DFT results

LaTe2 in No. 28, r2SCAN-optimized geometry with lattice parameters b < a < c / PBEsol + Boltzmann transport with a constant mean free path (remark: the same calculation in r2SCAN missed its lab check; without dispersion, so weakly bound layers or chains may lie too far apart; so anisotropic that a polycrystal's value can lie far from the mean) / 295 K ordinary Hall coeff. (low field, B along a, − for electrons, + for holes): -190 ×10⁻¹⁰ m³/C / normal Hall coefficient at 295 K (low field along b, negative for n-type conduction): -108 ×10⁻¹⁰ m³/C / ordinary Hall coefficient R0 in the low-field limit (T = 295 K, H ∥ c, negative for electrons): 81.4 ×10⁻¹⁰ m³/C / orientationally averaged weak-field ordinary Hall coefficient at 295 K: -72.4 ×10⁻¹⁰ m³/C
MnP-type NiSi in Pnma, r2SCAN structure, axes b < a < c / r²SCAN + Boltzmann transport with a constant relaxation time (remark: this method missed its lab check on Hall coefficients for a constant mean free path) / 295 K ordinary Hall coeff. (low field, B along a, − for electrons, + for holes): 1.02 ×10⁻¹⁰ m³/C / normal Hall coefficient at 295 K (low field along b, negative for n-type conduction): -2.97 ×10⁻¹⁰ m³/C / ordinary Hall coefficient R0 in the low-field limit (T = 295 K, H ∥ c, negative for electrons): 1.23 ×10⁻¹⁰ m³/C / orientationally averaged weak-field ordinary Hall coefficient at 295 K: -0.240 ×10⁻¹⁰ m³/C